{"formula": "MoVTe4", "sg": "P-3m1", "case": "under biaxial strain of +1% in the (0001) plane", "xc": "r2SCAN+rVV10", "density of states within about 0.4 eV of the Fermi level [states/eV per atom]": 0.232, "spin polarisation near the Fermi level [%]": 32.12, "largest spin moment on one atom [μB]": 1.247, "energy relative to the unstrained cell [meV/atom]": 2.260, "mean in-plane stress, positive in tension [GPa]": 1.313}